Formula; Case; Functional; Remark; Stable charge state across the GaAs band gap [e]
As dangling bond (backed by two Ga and one As) with added OH near the interface of Al2O3 on As-terminated GaAs(001); 1.2 Å into the GaAs from interface 2, the lower As-terminated (001) face of GaAs against Al2O3; r2SCAN; "one site in one model; shallow levels aren't counted; a lower structure may be missing; the passivant doesn't stay bonded at the defect; the defect moves or rebonds away from this site; its depth differs with its charge"; -2